Within r2SCAN, InCd2NaSeS3 (space group Cm) is found to have an orientationally averaged effective hole mass (harmonic average) of 0.493 m0, an ω_max(Γ) of the simulation cell of 311.5 cm⁻¹ and an enthalpy of mixing ΔH_mix from the I-42m end members NaCd2InS4 and NaCd2InSe4 of 1.800 meV/atom.